Computed values

| compound | symmetry | functional | V/N [Å³ per atom] |
|---|---|---|---|
| Sn$_2$Ge$_5$Si | Pmm2, orthorhombic | PET-OMat-S (machine-learned potential) | 26.4 |